First-principles data

Compound & Space group & System & Functional & Result \\
\hline
Sc$_{2}$C (01$\bar{1}$3) surface & P$\bar{3}$m1 & - & r²SCAN+rVV10 & E$_{surf}$ 1.35 J m-2 \\
ordered Hg$_{0.2}$Zn$_{0.8}$Te$_{0.2}$Se$_{0.8}$ & I$\bar{4}$m2 & - & r²SCAN+rVV10 & cell volume per atom 24.7 Å³ per atom \\
HeV$_{54}$ & P$\bar{4}$m2 & non-spin-polarized & r2SCAN meta-GGA & mass density 6.33 g/cm^3; E$_{coh}$ 4.53 eV per atom; density of states at the Fermi energy 1.497 per eV per atom \\
zinc-blende GaAs & F-43m & Si on As's site & the study of a defect (r²SCAN, against HSE06's band edges) & defect formation energy E$_{f}$ (E$_{F}$ at midgap, most favorable chemical potentials) 0.26 eV \\